{"compound": "Al2ScAg3O6", "space_group": "C2/m, No. 12", "method": "HISS", "remark": "doubtful: it includes the strain energy of another functional's geometry", "enthalpy of mixing ΔH_mix from the R-3m end members AgAlO2 and AgScO2 [meV per atom]": 28.62}